Calculated properties

| crystal | symmetry | functional | remark | magnetic moment [μB per atom] |
|---|---|---|---|---|
| cubic Li8NiPd3Si4 | P-43m | r2SCAN | - | 0.00 |
| TiP-type HfP | P63/mmc | r2SCAN | - | 0.00 |
| SeO2 | Pna21 | r2SCAN+rVV10 | - | 0.00 |
| cubic IrO2 | Pa-3 | r2SCAN | - | 0.21 |
| cubic Al12CuTb4 | Im-3m | r2SCAN | 4f moments left out | 0.00 |
| cubic MoW3 | Fm-3m | r2SCAN | - | 0.00 |
| rhombohedral BiF4Ge2H12N3PbTe4 | R3m | optB86b-vdW | - | 0.00 |
| tetragonal As4CdSi2Zn | I-4 | r2SCAN+rVV10 | - | 0.00 |